Calculated properties

wurtzite SiC, H_i defect by the study of a defect in DD-RSH-CAM (with r2SCAN's lattice and size correction) → defect's donor level by DD-RSH-CAM, below the conduction-band bottom 1.56 eV, defect's acceptor level by DD-RSH-CAM, above the valence-band top 1.88 eV, defect's deepest level by DD-RSH-CAM, from the nearer band edge 1.56 eV, formation energy of interstitial H⁺ at the valence-band top, from H2 gas, by DD-RSH-CAM 1.31 eV
CdCu2SiS4 (I-42m), P_S defect by the study of a defect in DD-RSH-CAM (with r2SCAN's lattice and size correction) → defect's donor level by DD-RSH-CAM, below the conduction-band bottom 2.80 eV, defect's acceptor level by DD-RSH-CAM, above the valence-band top 1.28 eV, defect's deepest level by DD-RSH-CAM, from the nearer band edge 1.28 eV
Al3Zn2Cd2Cu3Te8Se2 (C2), H_i defect by the study of a defect in DD-RSH-CAM (with r2SCAN's lattice and size correction) → defect's donor level by DD-RSH-CAM, below the conduction-band bottom 1.11 eV, defect's acceptor level by DD-RSH-CAM, above the valence-band top 1.04 eV, defect's deepest level by DD-RSH-CAM, from the nearer band edge 1.04 eV, formation energy of interstitial H⁺ at the valence-band top, from H2 gas, by DD-RSH-CAM 0.99 eV
HfOS (P4/nmm), H_i defect by the study of a defect in DD-RSH-CAM (with r2SCAN+rVV10's lattice and size correction) → defect's donor level by DD-RSH-CAM, below the conduction-band bottom 0.13 eV, defect's acceptor level by DD-RSH-CAM, above the valence-band top 1.85 eV, defect's deepest level by DD-RSH-CAM, from the nearer band edge 0.13 eV, formation energy of interstitial H⁺ at the valence-band top, from H2 gas, by DD-RSH-CAM 1.03 eV
Cd2Cs2AsBr3 (P-4m2), v_Br defect by the study of a defect in DD-RSH-CAM (on r2SCAN+rVV10's structures) → defect's donor level by DD-RSH-CAM, below the conduction-band bottom 0.80 eV, defect's acceptor level by DD-RSH-CAM, above the valence-band top 1.88 eV, distance of the anion vacancy's deepest level from a band edge, by DD-RSH-CAM 0.80 eV
LaTlS2 (R-3m), P_S defect by the study of a defect in DD-RSH-CAM (with r2SCAN+rVV10's lattice and size correction) → defect's donor level by DD-RSH-CAM, below the conduction-band bottom 2.29 eV, defect's acceptor level by DD-RSH-CAM, above the valence-band top 0.55 eV, defect's deepest level by DD-RSH-CAM, from the nearer band edge 0.55 eV
Hf2Pb2SrS7 (Cmc21), v_S defect by the study of a defect in DD-RSH-CAM (with r2SCAN's lattice and size correction) → defect's donor level by DD-RSH-CAM, below the conduction-band bottom 0.47 eV, defect's deepest level by DD-RSH-CAM, from the nearer band edge 0.47 eV
TaCu2AgTe2S2 (P222), H_i defect by the study of a defect in DD-RSH-CAM (with r2SCAN's lattice and size correction) → defect's donor level by DD-RSH-CAM, below the conduction-band bottom 1.34 eV, defect's acceptor level by DD-RSH-CAM, above the valence-band top 1.06 eV, defect's deepest level by DD-RSH-CAM, from the nearer band edge 1.06 eV, formation energy of interstitial H⁺ at the valence-band top, from H2 gas, by DD-RSH-CAM 1.24 eV
HfPbS3 (Pnma), v_S defect by a hydrogen-like model (on r2SCAN's band mass) (remark: a hydrogen-like estimate) → defect's donor level by DD-RSH-CAM, below the conduction-band bottom 0.00 eV, defect's deepest level by DD-RSH-CAM, from the nearer band edge 0.01 eV
MgBeTe2 (I-42d), P on Te's site by the study of a defect in DD-RSH-CAM (with r2SCAN's lattice and size correction) → defect's donor level by DD-RSH-CAM, below the conduction-band bottom 2.78 eV, defect's acceptor level by DD-RSH-CAM, above the valence-band top 0.64 eV, defect's deepest level by DD-RSH-CAM, from the nearer band edge 0.64 eV
SnGa2ZnN4 (Cmc21), v_N defect by a hydrogen-like model (on r2SCAN's band mass) (remark: a hydrogen-like estimate) → defect's donor level by DD-RSH-CAM, below the conduction-band bottom 0.02 eV
HgCaO2 (R-3m), Na_Ca defect by the study of a defect in DD-RSH-CAM (with r2SCAN's lattice and size correction) → defect's donor level by DD-RSH-CAM, below the conduction-band bottom 4.01 eV, defect's acceptor level by DD-RSH-CAM, above the valence-band top 1.92 eV, defect's deepest level by DD-RSH-CAM, from the nearer band edge 1.92 eV
Zn4In3Al3Sb2N12 (P1), N vacancy by a hydrogen-like model (on r2SCAN+rVV10's band mass) (remark: a hydrogen-like estimate) → defect's donor level by DD-RSH-CAM, below the conduction-band bottom 0.02 eV, distance of the anion vacancy's deepest level from a band edge, by DD-RSH-CAM 0.02 eV
chalcopyrite GaLiTe2, H_i defect by the study of a defect in DD-RSH-CAM (with r2SCAN's lattice and size correction) → defect's donor level by DD-RSH-CAM, below the conduction-band bottom 1.42 eV, defect's acceptor level by DD-RSH-CAM, above the valence-band top 1.48 eV, defect's deepest level by DD-RSH-CAM, from the nearer band edge 1.42 eV, formation energy of interstitial H⁺ at the valence-band top, from H2 gas, by DD-RSH-CAM 0.59 eV
K2SiAs2 (Ibam), v_As defect by the study of a defect in DD-RSH-CAM (with r2SCAN+rVV10's lattice and size correction) → defect's donor level by DD-RSH-CAM, below the conduction-band bottom 0.98 eV, defect's acceptor level by DD-RSH-CAM, above the valence-band top 1.36 eV, distance of the As vacancy's deepest level from a band edge, by DD-RSH-CAM 0.98 eV
ordered Mg0.5Zn0.5O (I41/amd), Cu_Mg defect by the study of a defect in DD-RSH-CAM (with r2SCAN's lattice and size correction) → defect's donor level by DD-RSH-CAM, below the conduction-band bottom 4.29 eV, defect's acceptor level by DD-RSH-CAM, above the valence-band top 4.76 eV, defect's deepest level by DD-RSH-CAM, from the nearer band edge 1.07 eV
SnTiBa2O6 (Fm-3m), K_Ba defect by the study of a defect in DD-RSH-CAM (with r2SCAN's lattice and size correction) → defect's donor level by DD-RSH-CAM, below the conduction-band bottom 4.53 eV, defect's acceptor level by DD-RSH-CAM, above the valence-band top 1.19 eV, defect's deepest level by DD-RSH-CAM, from the nearer band edge 1.19 eV
ordered Rb0.5Li0.5BaHgSeSF (C2/m), v_F defect by a hydrogen-like model (on r2SCAN+rVV10's band mass) (remark: a hydrogen-like estimate) → defect's donor level by DD-RSH-CAM, below the conduction-band bottom 0.02 eV, distance of the anion vacancy's deepest level from a band edge, by DD-RSH-CAM 0.02 eV
ordered NaIn0.4Ga0.6O2 (C2/m), H_i defect by the study of a defect in DD-RSH-CAM (with r2SCAN+rVV10's lattice and size correction) → defect's donor level by DD-RSH-CAM, below the conduction-band bottom 0.65 eV, defect's acceptor level by DD-RSH-CAM, above the valence-band top 5.34 eV, defect's deepest level by DD-RSH-CAM, from the nearer band edge 0.65 eV, formation energy of interstitial H⁺ at the valence-band top, from H2 gas, by DD-RSH-CAM -2.77 eV
Li2InGaTe4 (I-4), Te vacancy by the study of a defect in DD-RSH-CAM (with r2SCAN+rVV10's lattice and size correction) → defect's donor level by DD-RSH-CAM, below the conduction-band bottom 1.94 eV, defect's acceptor level by DD-RSH-CAM, above the valence-band top 2.08 eV, distance of the anion vacancy's deepest level from a band edge, by DD-RSH-CAM 0.96 eV
AlCd4MgLi7Ge3O16 (P1), H_i defect by the study of a defect in DD-RSH-CAM (with r2SCAN's lattice and size correction) → defect's donor level by DD-RSH-CAM, below the conduction-band bottom 0.38 eV, defect's acceptor level by DD-RSH-CAM, above the valence-band top 5.10 eV, defect's deepest level by DD-RSH-CAM, from the nearer band edge 0.38 eV, formation energy of interstitial H⁺ at the valence-band top, from H2 gas, by DD-RSH-CAM -3.41 eV
MgAg2GeS4 (I-4), v_S defect by the study of a defect in DD-RSH-CAM (with r2SCAN+rVV10's lattice and size correction) → defect's donor level by DD-RSH-CAM, below the conduction-band bottom 2.28 eV, defect's acceptor level by DD-RSH-CAM, above the valence-band top 2.91 eV, distance of the anion vacancy's deepest level from a band edge, by DD-RSH-CAM 0.97 eV
Mg5In4Ga2O24P4 (C2/m), Si_Ga defect by the study of a defect in DD-RSH-CAM (in r2SCAN+rVV10's lattice) → defect's donor level by DD-RSH-CAM, below the conduction-band bottom 0.62 eV, defect's acceptor level by DD-RSH-CAM, above the valence-band top 6.58 eV, defect's deepest level by DD-RSH-CAM, from the nearer band edge 0.62 eV